Computed values

1. Li2CdSiS4 [Pmn21], P on S's site: the study of a defect (r2SCAN+rVV10, against HSE06's band edges) defect formation energy at mid-gap under the most favorable growth conditions 1.46 eV
2. rhombohedral RbGa3O5 [#167], H(i): the study of a defect (r2SCAN, against HSE06's band edges) defect formation energy at mid-gap under the most favorable growth conditions 0.06 eV